First-principles data

Calculations on ZrSi2 (space group Cmcm) (C49 structure, axes c < a < b, in shear on (010) along [100], other stresses relaxed) with RPBE (remark: not checked against measurements) yield a γ_eng at τ_peak of 17.5 %. Calculations on AuSn (space group No. 194) (NiAs-type phase, under pure shear stress on (0001) along [1-100]) with PBEsol (remark: not checked against measurements) yield a γ_eng at τ_peak of 14 %. With PBEsol, we obtain for zinc sulphide (space group No. 186) (wurtzite, (0001)[1-100] shear, all other stress components relaxed) (remark: not checked against measurements) a γ_eng at τ_peak of 28 %. With r2SCAN, we obtain for Re (space group P63/mmc) (in shear on (10-10) along [-12-10], other stresses relaxed) (remark: not checked against measurements; in r2SCAN the structure is unstable, or nearly so, even before it's strained; earlier instabilities weren't tested) a γ_eng at τ_peak of 14 %. With r2SCAN, we obtain for niobium nitride (space group No. 225) (pure shear stress on the (111) plane in the [-1-12] direction) (remark: not checked against measurements; in r2SCAN the structure is unstable, or nearly so, even before it's strained; earlier instabilities weren't tested) a γ_eng at τ_peak of 29.9 %. With RPBE, we obtain for quicklime (space group No. 225) (pure shear stress on the (110) plane in the [1-10] direction) (remark: not checked against measurements; in r2SCAN an instability sets in before the peak) a γ_eng at τ_peak of 24.5 %. Calculations on indium (space group No. 139) (bct structure, shear on the (011) plane in the [1-11] direction, remaining stresses relaxed to zero) with r2SCAN (remark: not checked against measurements; in r2SCAN the structure is unstable, or nearly so, even before it's strained; so low a stress is rough, and there may be a later peak; the functionals may not fail in the same way; earlier instabilities weren't tested) yield a γ_eng at τ_peak of 7.0 %. With r2SCAN, we obtain for Fe (space group Im-3m) (in shear on (112) along [11-1], other stresses relaxed) (remark: not checked against measurements; functionals differ widely for this metal; in PBEsol an instability sets in before the peak) a γ_eng at τ_peak of 35 %.